Computed values

According to r2SCAN meta-GGA, Nb7B4C4 [Immm, no. 71] has a niobium phonon band centre of 218 cm-1, a boron phonon band centre of 590 cm-1 and a carbon phonon band centre of 591 cm-1.